crystal; space group; system; functional; lattice constant a [Å]; density [g/cm³]; mean distance to the nearest neighbour [Å]; experimental value
antiperovskite Mn3ZnC; Pm-3m; NSP calculation; PBE; 3.782; 7.432; 2.048; Mn3ZnC (cubic, Pm-3m): a = 3.924 Å (298 K)